{"formula": "Cs2PbF2At2", "sg": "I4/mmm, tetragonal", "case": "at a pressure of 1.5 GPa", "xc": "HISS", "calculated band-gap energy [eV]": 3.69}
{"formula": "Cd2SeTe", "sg": "R3m, rhombohedral", "xc": "HSE06 hybrid DFT", "calculated band-gap energy [eV]": 0.99}
{"formula": "In4AlPAs4", "sg": "R3m, rhombohedral", "case": "ε_[11-20] = -1%, uniaxial", "xc": "PBEsol0", "calculated band-gap energy [eV]": 1.55}
{"formula": "B2 NiAl", "sg": "Pm-3m", "case": "+6.75% shear strain between [001] and [110]", "xc": "r²SCAN+rVV10", "calculated band-gap energy [eV]": 0.00, "experiment": "unstrained NiAl (CsCl structure, Pm-3m): band gap = 0 eV (metallic, no gap)"}
{"formula": "NSe2O", "sg": "P-1", "case": "at 1 GPa", "xc": "HSE06+D3(BJ)", "calculated band-gap energy [eV]": 1.49}
{"formula": "Rb2AsF5", "sg": "I4mm", "xc": "GW (G0W0@LDA)", "calculated band-gap energy [eV]": 8.18}
{"formula": "In4AlN5", "sg": "R3m, rhombohedral", "xc": "HISS", "calculated band-gap energy [eV]": 1.77}
{"formula": "TiIrSi2", "sg": "Pmn21, orthorhombic", "xc": "DFT-LDA", "calculated band-gap energy [eV]": 0.00}